Calculations on CaMgGa2Al [I-4m2, tetragonal] with r2SCAN yield an intrinsic resistivity at 300 K of 11.5 μΩ cm.
With PBEsol, we obtain for MgNb2B6 [P6/mmm] an intrinsic resistivity at 300 K of 11.6 μΩ cm.
With r2SCAN, we obtain for HfSi [Fm-3m, cubic] an intrinsic resistivity at 300 K of 33.9 μΩ cm.
Calculations on Nb3CN2 [P-62m] with r2SCAN yield an intrinsic resistivity at 300 K of 27.2 μΩ cm.